## rock-salt KF
PBE+SOC results
remark: doubtful
directional harmonic mean hole mass ⟨1/mh*⟩⁻¹: 2.843 m_e

## ordered Ga₀.₅Al₁.₅O₃ [R3, rhombohedral]
r²SCAN results
directional harmonic mean hole mass ⟨1/mh*⟩⁻¹: 1.791 m_e

## ordered Ga₀.₆₂₅Al₀.₃₇₅Se [P3m1, trigonal], under biaxial strain of +2% in the (0001) plane
PBE+D3 results
directional harmonic mean hole mass ⟨1/mh*⟩⁻¹: 0.234 m_e

## GaAlO₃ [R3c, rhombohedral], under biaxial strain of -2% in the (0001) plane
GGA-PBE results
directional harmonic mean hole mass ⟨1/mh*⟩⁻¹: 1.422 m_e
energy relative to the unstrained structure: 12.52 meV per atom

## LaBiAl₂O₆ [I4̄2m, tetragonal]
AM05 results
remark: doubtful
directional harmonic mean hole mass ⟨1/mh*⟩⁻¹: 1.465 m_e

## ZnGe2O3, sheet
LDA results
directional harmonic mean hole mass ⟨1/mh*⟩⁻¹: 2.927 m_e

## MgPb₂S₂Se [Immm, orthorhombic]
revPBE results
directional harmonic mean hole mass ⟨1/mh*⟩⁻¹: 0.257 m_e

## Pb₂HfZrO₆ [R3m, rhombohedral], P = 3 GPa
GGA-PBE results
directional harmonic mean hole mass ⟨1/mh*⟩⁻¹: 0.837 m_e

## As₂O₅ [Fdd2, orthorhombic], under biaxial strain of -2.4% in the (100) plane
GGA-PBEsol results
remark: doubtful
directional harmonic mean hole mass ⟨1/mh*⟩⁻¹: 3.040 m_e

## ordered Sb₂S₁.₅Se₁.₅ [P2₁/m, monoclinic], under biaxial strain of +0.5% in the (001) plane
PBE+D3(BJ) results
directional harmonic mean hole mass ⟨1/mh*⟩⁻¹: 0.513 m_e
energy relative to the unstrained structure: 0.308 meV per atom
average in-plane normal stress (+ tensile, − compressive): 0.419 GPa

## zinc-blende GaN [F-43m]
TASK results
directional harmonic mean hole mass ⟨1/mh*⟩⁻¹: 0.403 m_e
observed: GaN (phase not stated): hole mass = 0.6 m_e (4 K)

## PbGe₅Si₁₀ [P1, triclinic]
GGA-PBE results
directional harmonic mean hole mass ⟨1/mh*⟩⁻¹: 0.168 m_e